Calculated properties

formula & symmetry & system & functional & remark & dopant acceptor level above the valence-band top [eV] & defect's deepest level, from the nearer band edge [eV] \\
\hline
Bi$_4$Sb$_3$Br$_{21}$ & R3, rhombohedral & $\mathrm{Pb_{Bi}}$ & a hydrogen-like model (on r2SCAN+rVV10's band mass) & a hydrogen-like estimate & 0.00 & 0.00 \\
TaOBr$_3$ (tantalum oxytribromide) & C2/m, monoclinic & $\mathrm{Zr_{Ta}}$ & r2SCAN+rVV10, against HSE06's band edges & - & 0.72 & 0.72 \\
defect chalcopyrite cadmium aluminum selenide & I$\bar{4}$, tetragonal & $\mathrm{Be_{Al}}$ & r2SCAN+rVV10, against HSE06's band edges & - & 0.88 & 0.88 \\
La$_3$Bi$_5$O$_8$I$_8$ & Cmm2, orthorhombic & $\mathrm{Pb_{Bi}}$ & r2SCAN+rVV10, against HSE06's band edges & - & 0.43 & 0.43 \\